First-principles data

When KCa3(CO3)4 [R32, no. 155] is calculated with r²SCAN, the first-neighbor distance r(C–O) is 1.27 Å, the first-neighbor distance r(Ca–O) is 2.29 Å and the first-neighbor distance r(K–O) is 2.72 Å. We ran r²SCAN on SrCoAuP [P4/nmm, no. 129] and found that its first-neighbor distance r(Co–P) is 2.22 Å, its shortest Au–Au distance is 2.72 Å and its first-neighbor distance r(Sr–P) is 3.15 Å. We ran r²SCAN+U on TlNpPuO6 [C2/m, no. 12] and found that its first-neighbor distance r(Np–O) is 1.90 Å, its first-neighbor distance r(Pu–O) is 2.05 Å and its first-neighbor distance r(Tl–O) is 2.54 Å. When Mn4Co8Ga3As [R-3m, no. 166] is calculated with r²SCAN, the first-neighbor distance r(Mn–Co) is 2.41 Å, the first-neighbor distance r(Co–As) is 2.42 Å and the first-neighbor distance r(Co–Ga) is 2.45 Å. When HfSbS4 [C2/m, no. 12] is calculated with r²SCAN+rVV10, the first-neighbor distance r(Hf–S) is 2.55 Å and the first-neighbor distance r(Sb–S) is 2.60 Å. When YV6Sn6 [P6/mmm, no. 191] is calculated with r²SCAN, the shortest V–V distance is 2.74 Å, the first-neighbor distance r(V–Sn) is 2.78 Å and the first-neighbor distance r(Y–Sn) is 3.04 Å. We ran r²SCAN on RhIrZn4Si2 [P-6m2, no. 187] and found that its first-neighbor distance r(Ir–Si) is 2.33 Å, its first-neighbor distance r(Rh–Si) is 2.33 Å and its shortest Zn–Zn distance is 2.63 Å. We ran r²SCAN on LaPdAuGa2 [P4/nmm, no. 129] and found that its first-neighbor distance r(Pd–Ga) is 2.52 Å, its first-neighbor distance r(Au–Ga) is 2.55 Å and its first-neighbor distance r(La–Au) is 3.35 Å. When RbYP4O12 [P21/c, no. 14] is calculated with r²SCAN, the first-neighbor distance r(P–O) is 1.48 Å, the first-neighbor distance r(Y–O) is 2.28 Å and the first-neighbor distance r(Rb–O) is 2.90 Å. We ran r²SCAN+rVV10 on ZnC [P-3m1, no. 164] and found that its shortest C–C distance is 1.43 Å and its shortest Zn–Zn distance is 2.48 Å. We ran r²SCAN on CaSiB [P-6m2] and found that its first-neighbor distance r(Si–B) is 2.05 Å and its first-neighbor distance r(Ca–B) is 2.99 Å. We ran r²SCAN on Y5Zr3Ni16As12 [P-62m, no. 189] and found that its first-neighbor distance r(Ni–As) is 2.26 Å, its first-neighbor distance r(Zr–As) is 2.65 Å and its first-neighbor distance r(Y–As) is 2.94 Å. When Fr2AmO3 [Cmc21] is calculated with r²SCAN, the first-neighbor distance r(Am–O) is 2.05 Å and the first-neighbor distance r(Fr–O) is 3.09 Å. We ran r²SCAN on Sc4Rh3Au [Pmmm, no. 47] and found that its first-neighbor distance r(Sc–Rh) is 2.74 Å and its first-neighbor distance r(Sc–Au) is 2.83 Å. When Ca2NiPd3 [R-3m] is calculated with r²SCAN, the first-neighbor distance r(Ni–Pd) is 2.61 Å and the first-neighbor distance r(Ca–Pd) is 3.02 Å. We ran r²SCAN on BaSO3 [P21/m] and found that its first-neighbor distance r(S–O) is 1.53 Å and its first-neighbor distance r(Ba–O) is 2.79 Å. When CeMn2B6 [Immm, no. 71] is calculated with r²SCAN, the shortest B–B distance is 1.74 Å, the first-neighbor distance r(Mn–B) is 2.11 Å and the first-neighbor distance r(Ce–B) is 2.79 Å. When CaAu3Ge [P4/nmm, no. 129] is calculated with r²SCAN, the first-neighbor distance r(Au–Ge) is 2.43 Å and the first-neighbor distance r(Ca–Au) is 3.18 Å. We ran r²SCAN on Hf2PdPtSn2 [Pm, no. 6] and found that its first-neighbor distance r(Pd–Sn) is 2.72 Å, its first-neighbor distance r(Hf–Pt) is 2.73 Å, its first-neighbor distance r(Hf–Pd) is 2.74 Å and its first-neighbor distance r(Pt–Sn) is 2.74 Å. When La4RhIrAu2 [P2/m, no. 10] is calculated with r²SCAN, the first-neighbor distance r(La–Ir) is 2.90 Å, the first-neighbor distance r(La–Rh) is 2.91 Å and the first-neighbor distance r(La–Au) is 3.17 Å. We ran r²SCAN+U on GdTi2O5 [Pbam, no. 55] and found that its first-neighbor distance r(Ti–O) is 1.75 Å and its first-neighbor distance r(Gd–O) is 2.34 Å. We ran r²SCAN on Zr5C3As2 [R-3m, no. 166] and found that its first-neighbor distance r(Zr–C) is 2.32 Å and its first-neighbor distance r(Zr–As) is 2.74 Å. When Ba3IrO6 [C2/m, no. 12] is calculated with r²SCAN, the first-neighbor distance r(Ir–O) is 1.94 Å and the first-neighbor distance r(Ba–O) is 2.55 Å. We ran r²SCAN on NbRuPtZn [I-4m2, no. 119] and found that its first-neighbor distance r(Nb–Pt) is 2.72 Å, its first-neighbor distance r(Nb–Ru) is 2.72 Å and its first-neighbor distance r(Ru–Zn) is 2.72 Å. When ThNi2H2 [P6/mmm, no. 191] is calculated with r²SCAN, the first-neighbor distance r(Ni–H) is 1.74 Å and the first-neighbor distance r(Th–H) is 2.50 Å. We ran r²SCAN on Hf2WIn [P4/mmm, no. 123] and found that its first-neighbor distance r(Hf–W) is 2.87 Å and its first-neighbor distance r(Hf–In) is 3.05 Å. We ran r²SCAN on SrIn2Ga [P4/nmm, no. 129] and found that its first-neighbor distance r(In–Ga) is 2.85 Å and its first-neighbor distance r(Sr–In) is 3.23 Å. When Ho5Bi3 [Pnma, no. 62] is calculated with r²SCAN+rVV10, the first-neighbor distance r(Ho–Bi) is 3.06 Å. When CaMgOS [Pca21, no. 29] is calculated with r²SCAN, the first-neighbor distance r(Mg–O) is 1.94 Å, the first-neighbor distance r(Ca–O) is 2.31 Å and the first-neighbor distance r(Mg–S) is 2.51 Å. When Mg5Au6In [Immm, no. 71] is calculated with r²SCAN, the first-neighbor distance r(Mg–Au) is 2.79 Å and the first-neighbor distance r(Au–In) is 2.92 Å. We ran r²SCAN on BaCuAg [P-6m2, no. 187] and found that its first-neighbor distance r(Cu–Ag) is 2.66 Å and its first-neighbor distance r(Ba–Cu) is 3.47 Å. When RbKGa2F8 [I-4, no. 82] is calculated with r²SCAN, the first-neighbor distance r(Ga–F) is 1.78 Å, the first-neighbor distance r(K–F) is 2.71 Å and the first-neighbor distance r(Rb–F) is 2.79 Å.